First-principles data

[DFT-HSE06] FeAu4, (101) film, about 8 Å thick ({551} on the underlying cubic axes), with Ag for the outermost Au: density of electronic states g(E) within roughly 0.2 eV on either side of the Fermi level = 0.281 states/eV per atom, spin polarisation near the Fermi level = -14.02 %, maximum atom-resolved spin moment = 3.416 μ_B
[DFT-HSE06] orthorhombic Co2PtCu5 [Cmmm], C_i[0] center, 32-atom cell, from the pure elements (remark: doubtful: it includes the strain energy of another functional's geometry): defect formation energy = 2.3 eV
[DFT-r2SCAN] (110)-oriented Heusler HfNi2Ga surface, 6.4 Å film: average nearest-neighbor distance ⟨d_NN⟩ = 2.521 Å, separation of the film's two opposite outermost atomic planes = 4.364 Å, minimum atomic pair distance r_min = 2.483 Å
[DFT-r2SCAN] trigonal ZrTi2Re8Al [P3m1]: density = 14.43 g/cm³, average nearest-neighbor distance ⟨d_NN⟩ = 2.678 Å, lattice parameter a = 5.175 Å, lattice constant c = 8.452 Å, mean separation ⟨d⟩ between titanium and its 16 closest neighbors = 3.055 Å, mean separation ⟨d⟩ between zirconium and its 16 closest neighbors = 3.078 Å
[PET-OMAD-S (machine-learned potential)] ScHfAg [Pnma], (010) surface, 9.5 Å film: specific surface energy = 1.7 J/m2
[DFT-r2SCAN] orthorhombic Cu2SiO3 [Cmc2_1], Al_Si center, 1 in 6: computed largest spacing between adjacent energy levels near the Fermi level = 1.577 eV, computed energy of the lowest unoccupied state relative to the highest occupied state = 0.000 eV
[DFT-HSE06] PbClBr [Pnma], (110) surface, 5.9 Å film: electron affinity χ = 3.0 eV
[DFT-r2SCAN] monoclinic IrCoGe2Si2 [C2/m]: density of electronic states g(E) within roughly 0.4 eV on either side of the Fermi level = 0.345 states/eV per atom
[optB88-vdW] orthorhombic LiAlSi2O6 [C222], Ge_Al center, 1 in 4 (remark: doubtful: it includes the strain energy of another functional's geometry): substitutional energy = 6.4 eV
[DFT-PBEsol] Hf6GaSb2 [P-62m], (10-10) surface, 19.4 Å film: vacuum work function = 3.9 eV
[DFT-PBEsol] hexagonal LaCu3Ge2 [P6_3/mmc]: density of electronic states g(E) within roughly 0.4 eV on either side of the Fermi level = 0.393 states/eV per atom, Hill-averaged shear modulus G_H = 38.39 GPa, polycrystalline Young's modulus (Hill) = 103.0 GPa, elastic tensor component C11 = 169.6 GPa, elastic tensor component C12 = 117.0 GPa, elastic tensor component C13 = 63.61 GPa
[DFT-HSE06] (010)-oriented monoclinic Sc2AlNbO7 surface [Cm], 13.3 Å film: electron affinity χ = 1.9 eV
[DFT-HSE06] trigonal LaRuSbO6 [P312], Cr_Ru center, 1 in 6: computed largest spacing between adjacent energy levels near the Fermi level = 0.748 eV, computed energy of the lowest unoccupied state relative to the highest occupied state = 0.000 eV, net μ_spin per cell = 14 μ_B, maximum atom-resolved spin moment = 2.619 μ_B
[DFT-r2SCAN] tetragonal Co8In [I4/mmm]: wavenumber of the lowest-lying optical phonon at the Brillouin zone centre (negative if imaginary) = 116.9 cm-1
[DFT-PBEsol] LiLa2FeO6 [R-3], F substituting for O, 1 in 24 (remark: not the ground state): substitutional energy = -1.7 eV
[rev-vdW-DF2] monoclinic HfTiSnSe6 [Cm]: density of electronic states g(E) within roughly 0.4 eV on either side of the Fermi level = 0.263 states/eV per atom
[DFT-r2SCAN] trigonal Th2N2Se [P-3m1], Te_Se center, 1 in 6: computed largest spacing between adjacent energy levels near the Fermi level = 1.654 eV, computed energy of the lowest unoccupied state relative to the highest occupied state = 1.654 eV
[DFT-PBEsol] rhombohedral Ru2Pt3 [R-3m]: elastic tensor component C33 = 497.1 GPa, elastic tensor component C44 = 78.56 GPa, Poisson's ratio (Hill) = 0.324, longitudinal sound velocity v_l (polycrystalline) = 5.072 km s⁻¹, speed of sound (shear waves, polycrystal) = 2.590 km s⁻¹, Debye temperature derived from elastic moduli = 355.4 K
[DFT-r2SCAN] monoclinic Pb3S2Se [Cm], N_Se center (site 2 of 2), 1 in 6: lattice parameter a = 16.79 Å, unit cell dimension b = 4.123 Å, lattice constant c = 10.45 Å, mean dopant-site bond length (CN = 6) = 2.936 Å, change in average atomic volume = -3.298 %
[DFT-HSE06] triclinic ordered Zr0.5Ti0.5VSi4 [P1], N_i[0] center, 36-atom cell: density of electronic states g(E) within roughly 0.4 eV on either side of the Fermi level = 0.313 states/eV per atom
[DFT-r2SCAN] ScNiSn [P-62m], (10-10) surface, 12.3 Å film: specific surface energy = 1.6 J/m2
[DFT-HSE06] Pb2SnSeTe2 [P3m1], (11-20) surface, 6.7 Å film: ionization potential (IP) = 4.8 eV
[DFT-r2SCAN] (110)-oriented orthorhombic LiSb3O4Cl2 surface [Amm2], 3.7 Å film: computed minimum direct energy gap = 3.442 eV
[DFT-r2SCAN] GaAl5N3P3 [P3m1], Hg substituting for Ga, 1 in 4: computed energy of the lowest unoccupied state relative to the highest occupied state = 0.000 eV
[DFT-HSE06] SrBiF5 [C2/c], (010) surface, 8.0 Å film: computed minimum direct energy gap = 5.929 eV
[DFT-r2SCAN] Cs2Au2SnS4 [Fddd], neutral Au vacancy, 36-atom cell, from the pure elements: defect formation energy = 1.7 eV
[PET-OMat-S (machine-learned potential)] tetragonal Hf3Zr2CN4 [I4/mmm], Bi_Zr center, 1 in 10: substitutional energy = 7.1 eV
[DFT-r2SCAN] (110)-oriented orthorhombic V3GaC surface [Cmcm], 11.3 Å film: computed energy band gap = 0.0 eV
[optB88-vdW+U] cubic perovskite SrFeO3 [Pm-3m]: density of electronic states g(E) within roughly 0.4 eV on either side of the Fermi level = 0.244 states/eV per atom, spin polarisation near the Fermi level = 28.96 %, maximum atom-resolved spin moment = 3.714 μ_B; vs observed: ordered moment = 2.7 μB (perovskite, for Fe, 77 K, helical spin structure)
[DFT-PBEsol] Hf2SiAsTe2, Hf_Te[0] center in a sheet, 54-atom cell: density of electronic states g(E) within roughly 0.4 eV on either side of the Fermi level = 0.307 states/eV per atom
[DFT-PBEsol] tetragonal HfZrAg [P4/nmm], V_Zr[0] center, 24-atom cell, from the pure elements: defect formation energy = 2.7 eV
[DFT-PBEsol] tetragonal Rh4NiPdZn6 [I4/mmm]: formation energy per atom = -0.4 eV/atom